Calculated properties

Calculations on NH4F (space group P63mc) with HSE06 with spin-orbit coupling yield a Rashba contribution to the spin texture at the conduction band edge (HSE06) of 0.00 %. Calculations on CsBi(CO3)2 (space group P21, no. 4) with HSE06 with spin-orbit coupling yield a Rashba contribution to the spin texture at the conduction band edge (HSE06) of 16 %, a single-axis share of the spin texture at the conduction band minimum in HSE06 of 100 %, an overall single-axis fraction of the CBM spin texture (HSE06) of 98 %, a valley splitting at the valence band maximum (HSE06) of 0.000 meV and a difference between the minimum direct gap and the fundamental gap (HSE06+SOC) of 0.12 eV. With HSE06 with spin-orbit coupling, we obtain for LiCa7Lu2BiS4F16 (space group I4mm, no. 107) a Rashba contribution to the spin texture at the conduction band edge (HSE06) of 73 %, a single-axis share of the spin texture at the conduction band minimum in HSE06 of 95 %, an overall single-axis fraction of the CBM spin texture (HSE06) of 50 %, a valley splitting at the valence band maximum (HSE06) of 0.000 meV and a difference between the minimum direct gap and the fundamental gap (HSE06+SOC) of 0.14 eV. With HSE06 with spin-orbit coupling, we obtain for Ba3BiC3H3TeIF6 (space group P3, no. 143) a Rashba contribution to the spin texture at the conduction band edge (HSE06) of 100 %, a single-axis share of the spin texture at the conduction band minimum in HSE06 of 50 %, an overall single-axis fraction of the CBM spin texture (HSE06) of 50 %, a valley splitting at the valence band maximum (HSE06) of 0.000 meV and a difference between the minimum direct gap and the fundamental gap (HSE06+SOC) of 0.03 eV.